Crystal, Space group, Functional, B0 [GPa]
orthorhombic Al3BP3As, "Pmm2, No. 25", PET-OMAD-S (machine-learned potential), 91